First-principles data

When the reaction O-H* + InMe2(dmp) → O-InMe(dmp)* + CH4 (first ligand exchange; dmp = 3-dimethylaminopropyl) on α-cristobalite SiO2(101) surface with 4.9 single silanol groups/nm² (computational cell spanning 1.63 nm^2) is calculated with r2SCAN+rVV10 (remark: this method missed its lab check on barriers), the activation barrier (from the adsorbed state) is 0.65 eV, the transition-state energy (relative to the separated reactants) is -0.19 eV and the reverse barrier (from the adsorbed products) is 1.28 eV.
When the reaction SiH2Br2(g) → SiH2Br* + Br* (dissociative adsorption) at the two atoms of one dimer (bare Ge and bare Ge) on otherwise H-saturated Ge(001)(2×1) (2.56 nm² simulation cell) is calculated with RPBE//r2SCAN+rVV10 (remark: r2SCAN+rVV10 missed its lab check on barriers; a barrierless path may exist), the activation barrier (from the adsorbed state) is 0.29 eV, the transition-state energy (relative to the separated reactants) is 0.33 eV, the reverse barrier is 1.23 eV and the overall barrier (largest rise from any state to a later one) is 0.33 eV.
We ran r2SCAN+rVV10 on the reaction GeCl4(g) → GeCl3* + Cl* (dissociative adsorption) at neighbouring atoms of two dimers in one row (bare Si and bare Si) on otherwise H-saturated Si(001)(2×1) (2.36 nm² simulation cell) (remark: this method missed its lab check on barriers; a lower path may exist) and found that its activation barrier (from the adsorbed state) is 0.17 eV, its transition-state energy (relative to the separated reactants) is -0.20 eV, its reverse barrier is 3.09 eV and its overall barrier (largest rise from any state to a later one) is 0.17 eV.